Calculated properties

Calculations on Na₂K₂CsH₅ (C2/m, no. 12) with r2SCAN+D3(BJ) yield an electron effective mass m* of 0.65 m_e.
With r2SCAN, we obtain for Al₂CaC₂ (P3̄m1, no. 164) (-3.6% (0001) biaxial strain) an out-of-plane strain ε⊥ for the (0001) orientation of 1.367 %.